DFT results

- orthorhombic MgZnO2 (Pmc2₁) doped with Ce at 3.12% of the Zn sites, i.e. 6.6×10²⁰ Ce per cm³, ordered alloy, neutral dopants in a periodic supercell, undoped r2SCAN lattice parameters, without SOC: LAK on r²SCAN geometries (remark: the same calculation in HSE06 missed its lab check) rigid-band optical effective mass of the undoped host along the a axis at the same electron density 0.432 m_e, Drude optical mass parallel to b for the undoped host bands rigidly filled with the same number of conduction electrons 0.449 m_e, electron optical mass parallel to c for the rigid-band host at equal carrier concentration 0.442 m_e